r2SCAN on PBEsol geometries predicts that substitutional Y solute on the Ru site at the core of a basal-slip ⟨a⟩ edge dislocation in Ru [P63/mmc, No. 194] (Burgers vector b = 1/3⟨11-20⟩, dislocation line ∥ ⟨1-100⟩, glide plane (0001), defect spacing along the line 9.3 Å) (remark: this method missed its lab check in other metals) has a binding energy to the dislocation (positive = attractive) of 3.26 eV.

r2SCAN on PBEsol geometries gives interstitial C at the 1/2⟨110⟩ 60° dislocation in Cu [Fm-3m] (Burgers vector 1/2⟨110⟩, line along ⟨110⟩, glide plane (111), one defect per 7.6 Å of line) (remark: this method missed its lab check) a binding energy to the dislocation (positive = attractive) of 0.43 eV.

HSE06 on r2SCAN geometries predicts that Mg interstitial at the Lomer dislocation in Si [Fd-3m, No. 227] (Burgers vector 1/2⟨110⟩, line along ⟨110⟩, glide plane (001), core structure: 5/7 ring, one defect per 15.4 Å of line) (remark: the same calculation in r2SCAN missed its lab check; the crystal between the cell's cores is strongly sheared) has a binding energy to the dislocation (positive = attractive) for a mid-gap Fermi level, charge state +1 at the core and +2 in the bulk of 0.95 eV, a binding energy to the dislocation in charge state +2 (positive = attractive) of 0.78 eV and a binding energy to the dislocation in charge state +1 (positive = attractive) of 1.30 eV.

DFT (r2SCAN) gives C dopant on the As sublattice at the Ga-core Lomer dislocation (pure edge) in AsGa [F-43m, No. 216] (Burgers vector 1/2⟨110⟩, line along ⟨110⟩, glide plane (001), core structure: 5/7 ring, one defect per 16.0 Å of line) (remark: this method missed its lab check in Si; includes the potential of a charged line, which depends on the cell; the crystal between the cell's cores is strongly sheared) an E_b to the dislocation (E_b > 0 attractive), E_F − E_VBM = 0.24 eV of 0.55 eV and an E_b to the dislocation (E_b > 0 attractive), E_F − E_VBM = 0.37 eV of 0.42 eV.

DFT (r2SCAN) gives nickel interstitial at the 30-degree C-core basal-plane Shockley partial in CSi [P63mc, No. 186] (4H polytype, Burgers vector 1/3⟨1-100⟩, line along ⟨11-20⟩, glide plane (0001), core structure: glide set, with its core atoms paired along the line, one defect per 12.3 Å of line) (remark: this method missed its lab check in Si; the core shifts or is rebuilt, so it depends on the defects' spacing) an E_b to the dislocation (E_b > 0 attractive), E_F − E_VBM = 0.44 eV of 1.90 eV and an E_b to the dislocation (E_b > 0 attractive), E_F − E_VBM = 1.85 eV of 1.96 eV.

r2SCAN on PBEsol geometries predicts that interstitial Mo at the 1/2⟨111⟩ edge dislocation in Mo [Im-3m] (Burgers vector 1/2⟨111⟩, line along ⟨112⟩, glide plane (110), one defect per 7.7 Å of line) (remark: this method missed its lab check in other metals; may not be converged with the cell's size) has a binding energy to the dislocation (positive = attractive) of 6.67 eV.

HSE06 on r2SCAN geometries gives Si on Ga's site at the perfect basal screw dislocation in GaN [P63mc] (Burgers vector 1/3⟨11-20⟩, line along ⟨11-20⟩, core structure: shuffle set, in the middle of a six-membered ring, one defect per 12.7 Å of line) (remark: the same calculation in r2SCAN missed its lab check in Si) a binding energy to the dislocation in charge state +1 (positive = attractive) of 0.11 eV.

DFT-PBEsol gives substitutional Ag (Ir site) at the 1/2⟨110⟩ dislocation of edge character in Ir [Fm-3m, No. 225] (1/2⟨110⟩(111) slip system, dislocation line along ⟨112⟩, one defect every 9.4 Å along the dislocation) (remark: the same calculation in r2SCAN missed its lab check in other metals) a binding energy to the dislocation (positive = attractive) of 0.88 eV.